Computed values

PrNi₂B₂C in I4/mmm, no. 139 was studied in SevenNet-l3i5 (machine-learned potential), where its enthalpy of formation equals -0.47 eV per atom. A nitrogen dopant on an oxygen site (site 1 of 3) in MgZnGeO₄ in C2/m, no. 12 (12.5% N-doped) was studied in RPBE, where its net spin magnetic moment per cell equals 1 μ_B and its maximum atom-resolved spin moment equals 0.407 μ_B. A sheet of Pb6SnGeI16 was studied in r2SCAN+D3(BJ) (remark: doubtful: it includes the strain energy of another functional's geometry), where its enthalpy of mixing from the two-dimensional end members Pb₃SnI₈ and Pb₃GeI₈ of the same structure type equals -0.077 meV/atom. Within r²SCAN, NiAsSe(001) surface in P2₁3, no. 198 (film thickness 8.8 Å) is found to have a DOS near EF (about ±0.2 eV) of 0.482 states/eV per atom. A (001) surface slab of RbBr (~10 Å thick) was studied in vdW-DF-C09, where its EA equals 0.90 eV. wurtzite GaSb(11-20) surface (film thickness 8.6 Å) was studied in revPBE+D3(BJ) (remark: doubtful: it includes the strain energy of another functional's geometry), where its γ_surf equals 0.70 J/m². Within DFT-LDA, the (001) surface of monoclinic ZrO2 in P21/c (5.3 Å film) is found to have an EA of 3.59 eV. In the lab, ZrO2 (phase not stated) shows an electron affinity of 2.5 eV. Within rVV10, a fluorine dopant on an oxygen site (next to 2 Mg) in MgSn₄GeO₆ in Pmm2, no. 25 (on 1 of 12 sublattice sites) is found to have a ΔE_sub of -0.78 eV. A neutral cesium monovacancy in Cs₂MnNiI₆ in P-3m1, no. 164 (supercell of 30 atoms) was studied in B3LYP, where its computed electronic gap between occupied and empty levels equals 0.705 eV, its net spin magnetic moment per cell equals 8 μ_B and its maximum atom-resolved spin moment equals 4.370 μ_B. Within GGA-PBEsol, TaGeSi(0001) surface in P3₂12, no. 153 (film thickness 11.1 Å) is found to have a vacuum work function of 4.32 eV. Within PBE+D3(BJ), a neutral tellurium monovacancy (site 2 of 4) in Mo₃ReS₄Te₄ in Pm, no. 6 (24-atom supercell, referenced to the pure elements) is found to have an energy of formation of 1.92 eV. The (001) surface plane of argutite (GeO₂) (film thickness 7.3 Å) was studied in PBE+D3(BJ) (remark: doubtful: it includes the strain energy of another functional's geometry), where its γ_surf equals 2.43 J/m². Within GGA-PBEsol, InGaAlSb₃(010) surface in Imm2, no. 44 (film thickness 6.7 Å) is found to have a γ_surf of 0.55 J/m². In4GaSb2As3 in Cm was studied in DFT-LDA, where its enthalpy of formation equals -0.17 eV per atom. Within PET-MAD-S 1.6 (machine-learned potential), a neutral Se-on-Mo antisite in TiMoSSe3 in P3m1 (24-atom cell, from the pure elements) (remark: doubtful: it includes the strain energy of another functional's geometry) is found to have an energy of formation of 5.44 eV. Na₄MoWO₈ in F-43m, no. 216 was studied in GGA-PBEsol (remark: doubtful), where its electron effective mass equals 7.11 m0.